First-principles data

* GeSe4Sr2 [P21, No. 4]: r2SCAN with spin–orbit coupling spin splitting ΔE_VB 17 meV, valence-band spin-splitting coefficient α 0.24 eV Å, spin splitting of the conduction band 0.00 meV
* Pt2SSe3 [P-3m1, No. 164]: r2SCAN with spin–orbit coupling spin splitting ΔE_VB 0.00 meV, valence-band spin-splitting coefficient α 0.00 eV Å, spin splitting of the conduction band 0.00 meV, SOC-induced spin-splitting parameter α (conduction band) 0.00 eV Å
* Ruddlesden-Popper Sr2ZrO4 [I4/mmm]: r2SCAN with spin–orbit coupling spin splitting ΔE_VB 0.00 meV, valence-band spin-splitting coefficient α 0.00 eV Å, spin splitting of the conduction band 0.00 meV, SOC-induced spin-splitting parameter α (conduction band) 0.00 eV Å
* BaCaF6Zn [Imma, No. 74]: r2SCAN with spin–orbit coupling spin splitting ΔE_VB 0.00 meV, valence-band spin-splitting coefficient α 0.00 eV Å, spin splitting of the conduction band 0.00 meV, SOC-induced spin-splitting parameter α (conduction band) 0.00 eV Å
* C16H13NO4S [P-1, No. 2]: r2SCAN with spin–orbit coupling spin splitting ΔE_VB 0.00 meV, valence-band spin-splitting coefficient α 0.00 eV Å, spin splitting of the conduction band 0.00 meV, SOC-induced spin-splitting parameter α (conduction band) 0.00 eV Å
* C19H17NS [P-1, No. 2]: r2SCAN with spin–orbit coupling spin splitting ΔE_VB 0.00 meV, valence-band spin-splitting coefficient α 0.00 eV Å, spin splitting of the conduction band 0.00 meV, SOC-induced spin-splitting parameter α (conduction band) 0.00 eV Å
* Ga2STe2 [Cc, No. 9]: r2SCAN with spin–orbit coupling spin splitting ΔE_VB 38 meV, valence-band spin-splitting coefficient α 0.86 eV Å, spin splitting of the conduction band 140 meV
* C7H7NO [P21/c, No. 14]: r2SCAN with spin–orbit coupling spin splitting ΔE_VB 0.00 meV, valence-band spin-splitting coefficient α 0.00 eV Å, spin splitting of the conduction band 0.00 meV, SOC-induced spin-splitting parameter α (conduction band) 0.00 eV Å
* K2Se3Zr [Cmcm, No. 63]: r2SCAN with spin–orbit coupling spin splitting ΔE_VB 0.00 meV, valence-band spin-splitting coefficient α 0.00 eV Å, spin splitting of the conduction band 0.00 meV, SOC-induced spin-splitting parameter α (conduction band) 0.00 eV Å
* BiO3Rb3 [P213, No. 198]: r2SCAN with spin–orbit coupling spin splitting ΔE_VB 3 meV, spin splitting of the conduction band 3 meV
* BClF4O2 [Cc, No. 9]: r2SCAN with spin–orbit coupling spin splitting ΔE_VB 0.00 meV, spin splitting of the conduction band 0.00 meV
* BiF6NO2 [Cmmm, No. 65]: r2SCAN with spin–orbit coupling spin splitting ΔE_VB 0.00 meV, valence-band spin-splitting coefficient α 0.00 eV Å, spin splitting of the conduction band 0.00 meV, SOC-induced spin-splitting parameter α (conduction band) 0.00 eV Å
* OSeTlY [P4/nmm, No. 129]: r2SCAN with spin–orbit coupling spin splitting ΔE_VB 0.00 meV, valence-band spin-splitting coefficient α 0.00 eV Å, spin splitting of the conduction band 0.00 meV, SOC-induced spin-splitting parameter α (conduction band) 0.00 eV Å
* CuF6MgRh [P42nm, No. 102]: r2SCAN with spin–orbit coupling spin splitting ΔE_VB 9 meV, spin splitting of the conduction band 0.00 meV
* Ca2LaAgS4 [P2/m]: r2SCAN with spin–orbit coupling spin splitting ΔE_VB 0.00 meV, valence-band spin-splitting coefficient α 0.00 eV Å, spin splitting of the conduction band 0.00 meV, SOC-induced spin-splitting parameter α (conduction band) 0.00 eV Å
* AsBa2BiZn [P21/m, No. 11]: r2SCAN with spin–orbit coupling spin splitting ΔE_VB 0.00 meV, valence-band spin-splitting coefficient α 0.00 eV Å, spin splitting of the conduction band 0.00 meV, SOC-induced spin-splitting parameter α (conduction band) 0.00 eV Å
* C6H17BClN [P21, No. 4]: r2SCAN with spin–orbit coupling spin splitting ΔE_VB 1 meV, spin splitting of the conduction band 0.00 meV
* Cs2S7Sb4 [P21/c, No. 14]: r2SCAN with spin–orbit coupling spin splitting ΔE_VB 0.00 meV, valence-band spin-splitting coefficient α 0.00 eV Å, spin splitting of the conduction band 0.00 meV, SOC-induced spin-splitting parameter α (conduction band) 0.00 eV Å
* Cl6In3KTl2 [C2/m, No. 12]: r2SCAN with spin–orbit coupling spin splitting ΔE_VB 0.00 meV, valence-band spin-splitting coefficient α 0.00 eV Å, spin splitting of the conduction band 0.00 meV, SOC-induced spin-splitting parameter α (conduction band) 0.00 eV Å
* SnGe2Se3 [P21/m]: r2SCAN with spin–orbit coupling spin splitting ΔE_VB 0.00 meV, valence-band spin-splitting coefficient α 0.00 eV Å, spin splitting of the conduction band 0.00 meV, SOC-induced spin-splitting parameter α (conduction band) 0.00 eV Å
* K3La2YS6 [C2/m]: r2SCAN with spin–orbit coupling spin splitting ΔE_VB 0.00 meV, valence-band spin-splitting coefficient α 0.00 eV Å, spin splitting of the conduction band 0.00 meV, SOC-induced spin-splitting parameter α (conduction band) 0.00 eV Å
* C14H11N3O4 [P21, No. 4]: r2SCAN with spin–orbit coupling spin splitting ΔE_VB 0.00 meV, spin splitting of the conduction band 0.00 meV
* I4SnSr [C2/m, No. 12]: r2SCAN with spin–orbit coupling spin splitting ΔE_VB 0.00 meV, valence-band spin-splitting coefficient α 0.00 eV Å, spin splitting of the conduction band 0.00 meV, SOC-induced spin-splitting parameter α (conduction band) 0.00 eV Å
* FeAsTe [P21/c]: r2SCAN with spin–orbit coupling spin splitting ΔE_VB 0.00 meV, valence-band spin-splitting coefficient α 0.00 eV Å, spin splitting of the conduction band 0.00 meV, SOC-induced spin-splitting parameter α (conduction band) 0.00 eV Å
* AlInS2 [C2/m, No. 12]: r2SCAN with spin–orbit coupling spin splitting ΔE_VB 0.00 meV, valence-band spin-splitting coefficient α 0.00 eV Å, spin splitting of the conduction band 0.00 meV, SOC-induced spin-splitting parameter α (conduction band) 0.00 eV Å
* GaAs [P42/mnm]: r2SCAN with spin–orbit coupling spin splitting ΔE_VB 0.00 meV, valence-band spin-splitting coefficient α 0.00 eV Å, spin splitting of the conduction band 0.00 meV, SOC-induced spin-splitting parameter α (conduction band) 0.00 eV Å
* Na2PdTe2 [Cmc21, No. 36]: r2SCAN with spin–orbit coupling spin splitting ΔE_VB 49 meV, valence-band spin-splitting coefficient α 0.51 eV Å, spin splitting of the conduction band 8 meV
* BrCuO2Ra2 [R-3m, No. 166]: r2SCAN with spin–orbit coupling spin splitting ΔE_VB 0.00 meV, valence-band spin-splitting coefficient α 0.00 eV Å, spin splitting of the conduction band 0.00 meV, SOC-induced spin-splitting parameter α (conduction band) 0.00 eV Å
* CsSn2Br5 [I4/mcm]: r2SCAN with spin–orbit coupling spin splitting ΔE_VB 0.00 meV, valence-band spin-splitting coefficient α 0.00 eV Å, spin splitting of the conduction band 0.00 meV, SOC-induced spin-splitting parameter α (conduction band) 0.00 eV Å
* NbRu2Sb2V [Pm, No. 6]: r2SCAN with spin–orbit coupling spin splitting ΔE_VB 0.00 meV, spin splitting of the conduction band 0.00 meV
* KLaS4Si [P21/m, No. 11]: r2SCAN with spin–orbit coupling spin splitting ΔE_VB 0.00 meV, valence-band spin-splitting coefficient α 0.00 eV Å, spin splitting of the conduction band 0.00 meV, SOC-induced spin-splitting parameter α (conduction band) 0.00 eV Å
* BaH2I [Amm2]: r2SCAN with spin–orbit coupling spin splitting ΔE_VB 4 meV, spin splitting of the conduction band 0.00 meV